First-principles data

Q: What does HSE06+D3 give for a two-dimensional crystal of H₄NBr phase III (thickness of 2 layers)?
A: The calculated electronic band gap is 5.68 eV.

Q: What does rev-vdW-DF2 give for a neutral Li interstitial in Sn4S4Se3Te [Pm] (24-atom cell)?
A: The DOS within ~0.4 eV of E_F is 0.192 states/eV per atom.

Q: What does PBEsol give for the (100) face of Cs₂N₃Br [P4/mbm, tetragonal] (film 12.5 angstroms in thickness)?
A: The γ_surf is 0.16 J/m2.

Task: estimate the r2SCAN result for La2TiMn3B4 [C222] (remark: doubtful).
Answer: total magnetic moment per atom 0.36 Bohr magnetons per atom

Task: estimate the HSE06 result for a neutral Ge vacancy (VGe) (site 1 of 2) in Zr₂Ge (zirconium germanide) [P31m, trigonal] (27-atom supercell).
Answer: DOS within ~0.4 eV of E_F 0.565 states/eV per atom

Q: What does PBEsol give for a neutral Au-on-In antisite in CrAu6In [P4/mmm] (32-atom cell) (remark: not the ground state)?
A: The DOS within ~0.4 eV of E_F is 0.411 states/eV per atom, the spin polarisation near the Fermi level is 1.57 %, the total spin magnetic moment of the cell is 16.28 Bohr magnetons and the highest spin moment of any atom is 3.714 Bohr magnetons.

Task: estimate the r2SCAN+rVV10 result for the (110) face of Nb-Rh-Al compound NbRh₂Al [P4/mmm, tetragonal] (film 8.1 angstroms in thickness).
Answer: work function 4.66 eV

Q: What does r2SCAN+rVV10 give for the (100) face of La-Rh-Ni-Al compound LaRhNiAl₂ [P4/nmm, tetragonal] (film 6.4 angstroms in thickness) (remark: doubtful)?
A: The DOS within ~0.2 eV of E_F is 0.714 states/eV per atom.

Q: What does SCAN+rVV10 give for the (010) surface of Nb2C [Pnma] (9.2 Å film) (remark: doubtful: it includes the strain energy of another functional's geometry)?
A: The γ_surf is 3.43 J/m2.

Q: What does HSE12 give for the (001) surface of Ge5Si [P21] (11.8 Å film, hydrogen-capped)?
A: The IP is 5.26 eV.

Task: estimate the SevenNet-l3i5 (machine-learned potential) result for Na₂In₂AsP [P1̄, triclinic].
Answer: formation energy per atom -0.35 eV/atom

Q: What does rev-vdW-DF2 give for the (010) surface of TiTaMo4 [Cmmm] (19.1 Å film)?
A: The DOS within ~0.2 eV of E_F is 1.029 states/eV per atom.

Task: estimate the r2SCAN result for the (101̄0) face of Hf₅MoN₆ (hafnium molybdenum nitride) [P6̄2m, hexagonal] (film 4.6 angstroms in thickness).
Answer: mean distance to the closest neighbouring atom 2.079 Å, film thickness (nucleus to nucleus) 2.958 Å and shortest nearest-neighbor distance 2.038 Å

Task: estimate the MS-B86bl result for the (110) face of Hf-In compound Hf₅In [P4/mmm, tetragonal] (film 4.4 angstroms in thickness) (remark: doubtful: it includes the strain energy of another functional's geometry).
Answer: γ_surf 1.48 J/m2

Task: estimate the HSE06 result for a Cl substitutional on S (ClS) in NbMo₃SSe₇ [P3m1, trigonal] (1/4 substitution).
Answer: DOS within ~0.4 eV of E_F 0.204 states/eV per atom

Q: What does r2SCAN give for a neutral K-on-Rb antisite (site 2 of 2) in monoclinic Rb2KTlBr4 [P2/m] (32-atom host supercell)?
A: The avg. 1NN radial relaxation around the defect (+ outward, − inward) is -0.073 Å and the maximum host-atom displacement is 0.078 Å.

Task: estimate the CAM-B3LYP result for P substituting for O (site 2 of 3) in BaV2O6 [C2/m] (1 in 36).
Answer: calculated largest gap near E_F 5.032 eV, calculated highest occupied to lowest unoccupied eigenvalue gap 5.032 eV, total spin magnetic moment of the cell 1 Bohr magnetons and highest spin moment of any atom 0.384 Bohr magnetons

Q: What does MS1 give for the (101̄0) face of Sr-Pd-In compound SrPd₂In [P6₃/mmc, hexagonal] (film 7.9 angstroms in thickness)?
A: The work function is 3.17 eV.

Task: estimate the PET-OMat-S (machine-learned potential) result for a Hf substitutional on Zr (HfZr) (7-fold site) in Zr₅Ge₄ (zirconium germanide) [P6₃/mcm, hexagonal] (1/20 substitution).
Answer: substitution energy E_sub 0.28 eV

Task: estimate the r2SCAN result for an Au substitutional on Co (AuCo) (site 3 of 5) in Ru-Rh-Co compound Ru₃Rh₂Co₅ [P3m1, trigonal] (6.67% Au doping).
Answer: lattice constant a 2.639 Å, lattice constant c 20.87 Å, average distance from the dopant site to its 12 nearest neighbors 2.661 Å and atomic volume change ΔΩ/Ω_0 1.910 %

Q: What does PBEsol give for an Ag substitutional on Cu (AgCu) in wurtzstannite CZGeS (1/8 substitution)?
A: The substitution energy E_sub is 0.54 eV.

Q: What does LDA give for the Pt-Pd-Ag-Ga compound PtPdAgGa [P4mm, tetragonal]?
A: The DOS within ~0.4 eV of E_F is 0.258 states/eV per atom.

Q: What does HSE06 give for the (001) surface of LiPoO2Br [P21/m] (7.2 Å film)?
A: The mean distance to the closest neighbouring atom is 2.121 Å, the film thickness (nucleus to nucleus) is 5.816 Å and the shortest nearest-neighbor distance is 1.910 Å.

Q: What does r2SCAN+rVV10 give for the (101) surface of MgY3Ir2 [P4/mmm] (9.9 Å film)?
A: The work function is 3.61 eV.

Q: What does optPBE-vdW give for IrNi6Cu5 [Immm]?
A: The DOS within ~0.4 eV of E_F is 1.200 states/eV per atom, the spin polarisation near the Fermi level is -10.23 % and the highest spin moment of any atom is 0.169 Bohr magnetons.

Task: estimate the r2SCAN result for a Zn substitutional on Bi (Zn_Bi) in tetragonal scheelite bismuth vanadium tetraoxide [I4₁/a, tetragonal] (12.5% Zn doping).
Answer: lattice constant a 5.091 Å, lattice constant c 11.57 Å and atomic volume change ΔΩ/Ω_0 -1.632 %

Task: estimate the r2SCANh result for In₂Al₄As₃Sb₃ [P3m1, trigonal].
Answer: calculated largest gap near E_F 0.653 eV and calculated highest occupied to lowest unoccupied eigenvalue gap 0.653 eV

Q: What does HSE06 give for La5Si3O [P63/mcm]?
A: The DOS within ~0.4 eV of E_F is 0.401 states/eV per atom.

Q: What does PET-OMat-S (machine-learned potential) give for a neutral Ni antisite on the Ta site (NiTa) in TaNiSi (tantalum nickel silicide) [Pnma, orthorhombic] (supercell size: 24 atoms, reference: pure elements)?
A: The formation enthalpy is 1.50 eV.

Q: What does HSE06+D3(BJ) give for aurous iodide [C2/m, monoclinic]?
A: The calculated minimum direct band gap is 2.417 eV and the hole effective mass (harmonic mean over directions) is 0.350 m₀.

Q: What does HSE06 give for LaLu₅Nb₂O₁₄ (lanthanum lutetium niobium oxide) [C2/m, monoclinic]?
A: The average distance between La and its 4 nearest neighbours is 2.443 Å and the average distance between Lu and its 4 nearest neighbours is 2.234 Å.

Q: What does r2SCAN give for the Ca-Rh-Zn compound CaRhZn [C2/m, monoclinic]?
A: The lattice constant a is 9.162 Å, the b lattice parameter is 5.270 Å and the lattice constant c is 5.666 Å.